Q: What does r2SCAN give for a Ga atom (bonded to 5 O; 3.64 Å from the defect) at an O vacancy (charge 0; the missing O was bonded to 1 In, 2 Ga and 1 Zn; nearest metals In at 1.6 Å, Ga at 1.7 Å, Ga at 2.3 Å, Zn at 2.8 Å and Ga at 3.4 Å) in a-In–Ga–Zn–O with cation ratio In:Ga:Zn = 2:3:1 (remark: such values missed their lab check; a learned potential made the glass)?
A: The ⁷¹Ga quadrupole coupling C_Q (eQV_zz/h) is 9.5 MHz and the electric-field-gradient (EFG) asymmetry η is 0.28.

Task: estimate the LAK on r2SCAN geometries result for a Ga atom (bonded to 5 O; 3.55 Å from the defect) at an O vacancy holding one H (charge -1; as H on metal; the missing O was bonded to 3 Ga; nearest metals Ga at 1.4 Å, Ga at 1.9 Å, Ga at 2.0 Å, Ga at 3.2 Å and Ga at 3.5 Å) in non-crystalline In-Ga oxide of metal composition In:Ga = 1:5 (remark: such values missed their lab check; a learned potential made the glass; metals trap two of the electrons, and in HSE06 such forms are almost never as stable as charge +1).
Answer: ⁷¹Ga quadrupole coupling C_Q (eQV_zz/h) -22.5 MHz

Task: estimate the r2SCAN result for a Ga atom (bonded to 4 O; 3.93 Å from the defect) at an O vacancy (charge 0; the missing O was bonded to 3 In and 1 Ga; nearest metals Ga at 1.6 Å, In at 2.1 Å, In at 2.6 Å, In at 2.6 Å and Ga at 3.6 Å) in non-crystalline In-Ga oxide of metal composition In:Ga = 1:1 (remark: such values missed their lab check; a learned potential made the glass).
Answer: ⁷¹Ga quadrupole coupling C_Q (eQV_zz/h) 20.1 MHz and electric-field-gradient (EFG) asymmetry η 0.21

Q: What does LAK on r2SCAN geometries give for a Ga atom (bonded to 4 O at 1.83 to 1.86 Å) in a-In–Ga–Zn–O with cation ratio In:Ga:Zn = 1:4:1 (defect-free, quenched sample 6) (remark: such values missed their lab check; a learned potential made the glass)?
A: The ⁷¹Ga quadrupole coupling C_Q (eQV_zz/h) is 6.1 MHz.

Q: What does r2SCAN give for a Ga atom (bonded to 5 O; 3.67 Å from the defect) at interstitial H (charge -1; as a hydroxyl; nearest metals Ga at 2.3 Å, In at 2.5 Å, In at 2.5 Å, In at 2.8 Å and Ga at 3.1 Å) in non-crystalline In-Ga oxide of metal composition In:Ga = 1:2 (remark: such values missed their lab check; a learned potential made the glass; metals trap two of the electrons, and in HSE06 such forms are almost never as stable as charge +1; includes a lasting rearrangement of the glass)?
A: The ⁷¹Ga quadrupole coupling C_Q (eQV_zz/h) is 10.8 MHz and the electric-field-gradient (EFG) asymmetry η is 0.08.

Q: What does HSE06 on r2SCAN geometries give for a Ga atom (bonded to 5 O; 3.62 Å from the defect) at an O vacancy holding one H (charge +1; as H on metal; the missing O was bonded to 3 In; nearest metals In at 2.1 Å, In at 2.3 Å, In at 2.5 Å, In at 3.1 Å and In at 3.2 Å) in a-In–Ga–Zn–O with cation ratio In:Ga:Zn = 4:1:1 (remark: such values missed their lab check; a learned potential made the glass)?
A: The ⁷¹Ga quadrupole coupling C_Q (eQV_zz/h) is -15.5 MHz.

Q: What does r2SCAN give for a Ga atom (bonded to 4 O; 3.94 Å from the defect) at an O vacancy (charge 0; the missing O was bonded to 2 Ga and 1 Zn; nearest metals Ga at 1.2 Å, Ga at 1.6 Å, Zn at 2.1 Å, Zn at 2.8 Å and Ga at 3.2 Å) in amorphous Ga-Zn oxide (Ga:Zn = 1:1) (remark: such values missed their lab check; a learned potential made the glass)?
A: The ⁷¹Ga quadrupole coupling C_Q (eQV_zz/h) is -9.7 MHz and the electric-field-gradient (EFG) asymmetry η is 0.84.

Task: estimate the r2SCAN result for a Ga atom (bonded to 6 O; 3.90 Å from the defect) at an O vacancy with one H 2.6 Å away (charge -1; as H on metal; the missing O was bonded to 1 In, 1 Ga and 1 Zn; the metals nearest to the vacant site are In at 1.5 Å, Ga at 1.6 Å, Ga at 2.6 Å, Ga at 3.5 Å and Ga at 3.6 Å) in InGaZnO4 in the amorphous state (remark: such values missed their lab check; a learned potential made the glass; the structure isn't a minimum in HSE06; metals trap two of the electrons, and in HSE06 such forms are almost never as stable as charge +1).
Answer: ⁷¹Ga quadrupole coupling C_Q (eQV_zz/h) 11.7 MHz and electric-field-gradient (EFG) asymmetry η 0.58

Task: estimate the LAK on r2SCAN geometries result for a Ga atom (bonded to 4 O; 2.76 Å from the defect) at an O vacancy holding one H (charge +1; as H on metal; the missing O was bonded to 3 Ga; nearest metals Ga at 1.8 Å, Ga at 1.9 Å, Ga at 2.8 Å, Ga at 3.5 Å and Ga at 3.7 Å) in amorphous Ga-Zn oxide (Ga:Zn = 2:1) (remark: such values missed their lab check; a learned potential made the glass; includes a lasting rearrangement of the glass).
Answer: ⁷¹Ga quadrupole coupling C_Q (eQV_zz/h) 14.5 MHz

Task: estimate the LAK on r2SCAN geometries result for a Ga atom (bonded to 5 O; 3.99 Å from the defect) at an O vacancy (charge 0; the missing O was bonded to 3 Ga; nearest metals Ga at 1.4 Å, Ga at 1.5 Å, Ga at 2.3 Å, Ga at 3.3 Å and Ga at 3.3 Å) in Ga2O3 in the amorphous state (remark: such values missed their lab check; a learned potential made the glass).
Answer: ⁷¹Ga quadrupole coupling C_Q (eQV_zz/h) -13.7 MHz

Task: estimate the r2SCAN result for a Ga atom (bonded to 4 O; 2.60 Å from the defect) at interstitial H (charge -1; as a hydroxyl; nearest metals Ga at 2.6 Å, Ga at 2.6 Å, In at 2.6 Å, Ga at 2.6 Å and In at 2.7 Å) in a-In–Ga–Zn–O with cation ratio In:Ga:Zn = 3:2:1 (remark: such values missed their lab check; a learned potential made the glass; it may ionize in a larger cell; metals trap two of the electrons, and in HSE06 such forms are almost never as stable as charge +1).
Answer: ⁷¹Ga quadrupole coupling C_Q (eQV_zz/h) 16.6 MHz and electric-field-gradient (EFG) asymmetry η 0.32

Q: What does LAK on r2SCAN geometries give for a Ga atom (bonded to 4 O; to 5 O without the defect; 2.22 Å from the defect) at an O vacancy (charge 0; the missing O was bonded to 2 In and 2 Ga; nearest metals Ga at 1.6 Å, In at 2.1 Å, Ga at 2.2 Å, In at 2.4 Å and Ga at 3.4 Å) in amorphous In-Ga oxide (In:Ga = 2:1) (remark: such values missed their lab check; a learned potential made the glass; the structure isn't a minimum in HSE06)?
A: The ⁷¹Ga quadrupole coupling C_Q (eQV_zz/h) is 35.8 MHz.

Q: What does r2SCAN give for a Ga atom (with a share of the trapped electrons; neighbours O at 1.90, 1.95 and 1.96 Å; nearest metal Ga at 2.57 Å; 1.74 Å from the defect) at an O vacancy holding one H (charge -1; as H on metal; the missing O was bonded to 3 Ga; nearest metals Ga at 1.6 Å, Ga at 1.7 Å, Ga at 2.2 Å, Ga at 3.2 Å and Ga at 3.3 Å) in non-crystalline Ga-Zn oxide of metal composition Ga:Zn = 5:1 (remark: such values missed their lab check; a learned potential made the glass; metals trap two of the electrons)?
A: The ⁷¹Ga quadrupole coupling C_Q (eQV_zz/h) is -20.5 MHz and the electric-field-gradient (EFG) asymmetry η is 0.33.

Task: estimate the r2SCAN result for a Ga atom (bonded to 4 O; 3.10 Å from the defect) at interstitial H (charge -1; as H on metal; nearest metals Zn at 1.7 Å, Ga at 2.0 Å, Zn at 2.0 Å, Ga at 3.1 Å and Zn at 3.2 Å) in a-In–Ga–Zn–O with cation ratio In:Ga:Zn = 2:1:2 (remark: such values missed their lab check; a learned potential made the glass; usually not the lowest form at this charge).
Answer: ⁷¹Ga quadrupole coupling C_Q (eQV_zz/h) -7.2 MHz and electric-field-gradient (EFG) asymmetry η 0.87

Task: estimate the LAK on r2SCAN geometries result for a Ga atom (bonded to 4 O; 3.81 Å from the defect) at an O vacancy with two H 2.2 and 4.7 Å away (charge +2; as one H on metal and a hydroxyl; the missing O was bonded to 2 In, 1 Ga and 1 Zn; the metals nearest to the vacant site are Zn at 2.0 Å, Ga at 2.1 Å, In at 2.5 Å, In at 2.9 Å and Ga at 3.2 Å) in a-In–Ga–Zn–O with cation ratio In:Ga:Zn = 1:2:1 (remark: such values missed their lab check; a learned potential made the glass).
Answer: ⁷¹Ga quadrupole coupling C_Q (eQV_zz/h) 15.1 MHz

Q: What does LAK on r2SCAN geometries give for a Ga atom (bonded to 4 O at 1.84 to 1.88 Å) in amorphous Ga-Zn oxide (Ga:Zn = 1:5) (defect-free, quenched sample 4) (remark: such values missed their lab check; a learned potential made the glass)?
A: The ⁷¹Ga quadrupole coupling C_Q (eQV_zz/h) is 7.5 MHz.

Q: What does r2SCAN give for a Ga atom (bonded to 4 O; 3.51 Å from the defect) at an O vacancy (charge +2; the missing O was bonded to 1 Ga and 3 Zn; nearest metals Zn at 2.0 Å, Zn at 2.5 Å, Zn at 2.8 Å, Zn at 2.8 Å and Ga at 3.0 Å) in amorphous In-Ga-Zn oxide (In:Ga:Zn = 1:3:6) (remark: such values missed their lab check; a learned potential made the glass; includes a lasting rearrangement of the glass; the sign means little, as η is near 1)?
A: The ⁷¹Ga quadrupole coupling C_Q (eQV_zz/h) is -17.8 MHz and the electric-field-gradient (EFG) asymmetry η is 0.99.

Q: What does r2SCAN give for a Ga atom (bonded to 4 O; to 6 O without the defect; 2.49 Å from the defect) at an O vacancy holding one H (charge +1; as H on metal; the missing O was bonded to 3 In and 1 Ga; nearest metals In at 2.0 Å, In at 2.4 Å, Ga at 2.5 Å, In at 2.6 Å and In at 2.8 Å) in non-crystalline In-Ga oxide of metal composition In:Ga = 3:1 (remark: such values missed their lab check; a learned potential made the glass; includes a lasting rearrangement of the glass)?
A: The ⁷¹Ga quadrupole coupling C_Q (eQV_zz/h) is 27.6 MHz and the electric-field-gradient (EFG) asymmetry η is 0.26.